Simulation summary

formula; symmetry; case; method; outward displacement from the bulk position normal to the vicinal surface [angstrom]; mean signed deviation of bond lengths from their bulk values [%]
cubic titanium mononitride (TiN); Fm-3m; open step (edge ∥ [11-2]) on the (111) surface (Ti termination), unreconstructed, one layer high, from the vicinal (7 11 9) surface with terraces 13.4 Å wide, lowest-energy edge termination in PBEsol at midway chemical potentials, whose least coordinated atom is Ti with 3 neighbours, with 1 more N atom per period than the crystal and its terraces would have, for the N atom with 5 neighbours within 2.53 Å; GGA-PBEsol; 0.05; -2.2